Simulation summary

compound	case	functional	remark	minimum energy thermochemically required for the reaction at 0 K [eV]
gas-phase dissociative electron attachment e⁻ + IrCp(SMe2) → IrCp⁻ + Me2S	-	r²SCAN-D4//ωB97X-D3(BJ)	not checked against measurements; a ground state's spin is unsure	1.07
the gas-phase ion-pair formation e⁻ + AlH(NEtMe2) → AlH⁻ + NEtMe2⁺ + e⁻	-	ωB97M-V//ωB97X-D3(BJ)	not checked against measurements	8.24
the gas-phase ion-pair formation e⁻ + SiBr3 → SiBr2⁺ + Br⁻ + e⁻	-	ωB97M-V//ωB97X-D3(BJ)	not checked against measurements	8.04
dissociative ionization of gaseous CF3CO into CF2CO + F⁺ + 2 e⁻ by electron impact	parent molecule: trifluoroacetyl radical	B2GP-PLYP-D3(BJ)//ωB97X-D3(BJ)	not checked against measurements	21.17